First-principles data

| compound | system | method | remark | result |
|---|---|---|---|---|
| O-site N near the a-Al2O3/a-InGaZnO4 interface | at a depth of 2.7 Å in amorphous InGaZnO4 from interface 2 | DFT (r2SCAN) | one site in one model; one charge is only metastable; the glass itself may hold the carrier; the defect moves or rebonds away from this site; a nearby site is lower; a lower state of another sort isn't counted; includes a wider rearrangement of the stack; an unsure charge correction; the same calculation in HSE06 missed its lab check | E(+4/+3) − EV, with EV of amorphous InGaZnO4 1.76 eV |
| α-cristobalite SiO2(101) with 4.9 single silanols per nm² | reaction O-H* + Mg(EtCp)2 → O-Mg(EtCp)* + EtCpH (first ligand exchange), 1.63 nm² cell | transition-state theory on HSE06-D3(BJ)//r²SCAN+rVV10 | r2SCAN+rVV10 missed its lab check on barriers; the products lie above the transition state | log10(k/s⁻¹) from the adsorbed state at 100 °C 10.0; log10(k/s⁻¹) from the adsorbed state at 200 °C 10.6; log10(k/s⁻¹) from the adsorbed state at 300 °C 11.0; log10(k/s⁻¹) from the adsorbed state at 400 °C 11.2 |
| Mg and Zr co-doped wurtzite Al0.75Sc0.25N (2.08% and 2.08% of cation sites, respectively) | zero stress, single Al34Sc12ZrMgN48 SQS, homogeneous polarization switching via the nonpolar h-BN-like phase | DFT-PBEsol | the same calculation in r2SCAN+rVV10 missed its lab check; real films switch at far lower fields | forward intrinsic coercive field (maximum-slope estimate from the switching path) 12.2 MV/cm; intrinsic coercive field from max. dE/dP along the path, backward switching 11.4 MV/cm |
| H2PO4⁻-induced Si–O scission of Si(NH2)3-OSiH3 (SiON cluster model) in water | 1 M etchant, 3 more waters treated explicitly, associative channel | LC-ωPBE-D3(BJ)/SMD//B3LYP-D4 | this method missed its lab check; probably overstates the barrier, as another protonated group would leave first | largest free energy barrier at 25 °C measured from the reactants or any preceding minimum 100.0 kJ/mol; decadic logarithm of the Eyring–Polanyi rate per bond in s⁻¹ at 25 °C with etchant at 1 mol dm⁻³ -4.7 |